Computed values

Ba3Tb2O5Cl2 in I4/mmm by r2SCAN meta-GGA -> K/G 2.19, speed of sound (longitudinal) 4.44 km/s, S-wave velocity V_S 2.37 km/s, mean sound speed 2.64 km/s, Debye temperature θ_D 287 K, glass limit of κ_lat 0.68 W/m-K